Pd5TlAs (P4/mmm), (112) surface; RPA, on RPBE's structures; OH adsorption energy E_ads calculated within the random-phase approximation (RPA) 0.39 eV
ZnAl2 (P-3m1), (0001) surface; RPA, on RPBE's structures; OH adsorption energy E_ads calculated within the random-phase approximation (RPA) -0.68 eV
SrCuSb2 (Pnma), (100) surface, sites: 1; RPA, on RPBE's structures; OH adsorption energy E_ads calculated within the random-phase approximation (RPA) -0.92 eV
arsenopyrite-type RhSb2, (100) surface; RPA, on RPBE's structures; OH adsorption energy E_ads calculated within the random-phase approximation (RPA) 0.13 eV
Ti15Mo (P-6m2), (0001) surface, sites: 1; RPA, on RPBE's structures; OH adsorption energy E_ads calculated within the random-phase approximation (RPA) -2.84 eV
YPd2Cu2Ag (Imm2), (011) surface; RPA, on RPBE's structures; OH adsorption energy E_ads calculated within the random-phase approximation (RPA) -0.74 eV; adsorption energy ΔE_ads of O at the random-phase approximation (RPA) level 0.20 eV; E_ads(O) − E_ads(OH) (RPA) 0.94 eV
RhCu2 (P-3m1), (0001) surface; RPA, on RPBE's structures; OH adsorption energy E_ads calculated within the random-phase approximation (RPA) -0.34 eV